DFT results

Formula & Symmetry & Theory & Reflectance (450 nm) [%] & Reflectance (550 nm) [%] & Reflectance (633 nm) [%] & Reflectance (650 nm) [%] \\
\hline
YNiZn$_{4}$ & Pmma & r2SCAN & 55 & 52 & 55 & 56 \\
NbPd$_{2}$ & Immm & r2SCAN & 53 & 51 & 56 & 56 \\
LaZn$_{2}$Al$_{6}$ & P4/mmm & r2SCAN & 77 & 77 & 73 & 73 \\
NiCr$_{2}$S$_{4}$ & Fd-3m & r2SCAN & 33 & 33 & 30 & 29 \\
Sr$_{2}$Pt$_{3}$Sn & R-3m & r2SCAN & 53 & 61 & 65 & 66 \\
SrPdZnGa$_{2}$ & I-4m2 & r2SCAN & 55 & 63 & 62 & 63 \\
Zr$_{2}$VZnN & P4/mmm & r2SCAN & 54 & 53 & 56 & 55 \\
Ti$_{2}$Mn$_{3}$Co & R-3m & r2SCAN & 53 & 55 & 59 & 59 \\